PBE gives LiPd3 (Pm-3m) a crystallographic density D_x of 9.26 g/cm³, an energy above the convex hull of competing phases of -4 meV atom⁻¹, a crystal binding energy relative to isolated atoms of 3.45 eV atom⁻¹ and a density of states at the Fermi level of 1.14 per eV per atom. r²SCAN gives LaNi4Si12 (Im-3) (spin polarization neglected) a crystallographic density D_x of 4.50 g/cm³, a crystal binding energy relative to isolated atoms of 4.82 eV atom⁻¹ and a density of states at the Fermi level of 0.404 per eV per atom. PBE gives H5K2N (P-1) a crystallographic density D_x of 1.26 g/cm³ and a crystal binding energy relative to isolated atoms of 2.55 eV atom⁻¹. PBE gives BeFe3Ge2Zr3 (P-62m) a crystallographic density D_x of 7.24 g/cm³, an energy above the convex hull of competing phases of 39 meV atom⁻¹, a crystal binding energy relative to isolated atoms of 5.45 eV atom⁻¹ and a density of states at the Fermi level of 0.62 per eV per atom. Experiment gives USi (Pnma) a density of 10.4 g/cm³ (orthorhombic, theoretical density). r²SCAN gives USi (uranium monosilicide) (Pnma) a crystallographic density D_x of 10.03 g/cm³, a crystal binding energy relative to isolated atoms of 5.43 eV atom⁻¹ and a density of states at the Fermi level of 1.42 per eV per atom. PBE gives InPtTm (P-62m) a crystallographic density D_x of 12.35 g/cm³, an energy above the convex hull of competing phases of -69 meV atom⁻¹ and a density of states at the Fermi level of 0.76 per eV per atom. r²SCAN predicts that Ge3La2Zn (P6/mmm) has a crystallographic density D_x of 6.69 g/cm³, an energy above the convex hull of competing phases of 28 meV atom⁻¹, a crystal binding energy relative to isolated atoms of 4.27 eV atom⁻¹ and a density of states at the Fermi level of 0.35 per eV per atom. r²SCAN gives Mn2P3 (Pcca) (spin polarization neglected) a crystallographic density D_x of 5.47 g/cm³, a crystal binding energy relative to isolated atoms of 3.56 eV atom⁻¹ and a density of states at the Fermi level of 0.867 per eV per atom. r²SCAN predicts that B4CrNi3 (Cmc21) has a crystallographic density D_x of 6.94 g/cm³, an energy above the convex hull of competing phases of 59 meV atom⁻¹, a crystal binding energy relative to isolated atoms of 5.53 eV atom⁻¹ and a density of states at the Fermi level of 0.37 per eV per atom. optB86b-vdW gives Cs2PdBr4 (cesium tetrabromopalladate(II)) (P4/mmm) a crystallographic density D_x of 4.05 g/cm³ and an energy above the convex hull of competing phases of 23 meV atom⁻¹. r²SCAN predicts that As4LaRu4Sr (P4/mmm) has a crystallographic density D_x of 7.92 g/cm³, an energy above the convex hull of competing phases of 8 meV atom⁻¹, a crystal binding energy relative to isolated atoms of 5.05 eV atom⁻¹ and a density of states at the Fermi level of 0.56 per eV per atom. PBE predicts that MgS2O7 (C2/c) has a crystallographic density D_x of 2.47 g/cm³, an energy above the convex hull of competing phases of 13 meV atom⁻¹ and a crystal binding energy relative to isolated atoms of 4.57 eV atom⁻¹.